Computed values

| Formula | Space group | Method | Result |
|---|---|---|---|
| monoclinic Sc₅KPo₈ | C2/m, #12 | r²SCAN+rVV10 | average atomic basin volume of potassium from Bader analysis 26.6 Å3; average atomic basin volume of scandium from Bader analysis 12.5 Å3; average atomic basin volume of polonium from Bader analysis 47.4 Å3 |
| C38H30CuN4O4 | P-1 | r²SCAN+rVV10 | average atomic basin volume of nitrogen from Bader analysis 13.6 Å3; average atomic basin volume of hydrogen from Bader analysis 6.0 Å3; average atomic basin volume of copper from Bader analysis 11.3 Å3; average atomic basin volume of carbon from Bader analysis 10.1 Å3; average atomic basin volume of oxygen from Bader analysis 14.7 Å3 |
| orthorhombic CuNa₂As | Cmcm, #63 | r2SCAN | average atomic basin volume of sodium from Bader analysis 10.2 Å3; average atomic basin volume of copper from Bader analysis 22.9 Å3; average atomic basin volume of arsenic from Bader analysis 39.5 Å3 |
| Ba9In3N2 | P-3m1 | r2SCAN | average atomic basin volume of barium from Bader analysis 33.8 Å3; average atomic basin volume of indium from Bader analysis 64.1 Å3; average atomic basin volume of nitrogen from Bader analysis 19.2 Å3 |